Computed values

a free-standing (110) film of 6 cation layers cut from tetragonal (P42/nmc) ZrO2, indexed on a 3.6 × 3.6 × 5.2 Å cell, with 3 H2O taken up on each face per 26 Å² cell by r2SCAN+rVV10 (remark: not checked against measurements) => spacing between cation layers 1 and 2 (counted from the surface, mean of both faces) 2.542 Å, spacing between cation layers 2 and 3 (counted from the surface, mean of both faces) 2.538 Å, spacing between cation layers 3 and 4 (counted from the surface, mean of both faces) 2.546 Å
a free-standing (112) film of 8 cation layers cut from tetragonal (P42/nmc) HfO2, indexed on a 3.6 × 3.6 × 5.2 Å cell, with 1 × (O replaced by 2 F) on each face per 36 Å² cell by r2SCAN+rVV10 (remark: not checked against measurements; it may have no barrier to the lower form; only metastable) => spacing between cation layers 1 and 2 (counted from the surface, mean of both faces) 1.618 Å, spacing between cation layers 2 and 3 (counted from the surface, mean of both faces) 1.921 Å, spacing between cation layers 3 and 4 (counted from the surface, mean of both faces) 1.777 Å, spacing between cation layers 4 and 5 (counted from the surface, mean of both faces) 1.861 Å